First-principles data

* tetragonal LaGeTaO6 in P4_2nm, No. 102: r2SCAN volume 12.6 Å³/atom
* TiAgNiGa in F-43m: r2SCAN volume 14.4 Å³/atom
* tetragonal CdBe2Te3 in I4/mmm, No. 139: SevenNet-0 (machine-learned potential) volume 22.5 Å³/atom
* monoclinic Zn3NaRbO4 in Cm, No. 8: r2SCAN volume 13.8 Å³/atom